Computed values

Formula; Space group; Theory; Remark; E_form [eV atom⁻¹]
TiAg2Cs2Te4; C222; MACE-MPA-0 (machine-learned potential); -; -0.76
PbSnSi2O8; Cmm2; SCAN; doubtful: it includes the strain energy of another functional's geometry; -2.05